Computed values

Compound & Space group & Functional & Result \\
\hline
BeRh & Pm$\bar{3}$m & LAK & density of states within about 0.4 eV of the Fermi energy 0.566 states/eV per atom \\
B2 TaMo & - & PBE & density of states within about 0.4 eV of the Fermi energy 0.719 states/eV per atom; ΔE$_{mix}$ vs. Im$\bar{3}$m Mo and Im$\bar{3}$m Ta -189.8 meV/atom \\
hexagonal titanium diboride & - & LDA & density of states within about 0.4 eV of the Fermi energy 0.131 states/eV per atom \\
AlIn$_3$ & Pm$\bar{3}$m & PBE & density of states within about 0.4 eV of the Fermi energy 0.486 states/eV per atom \\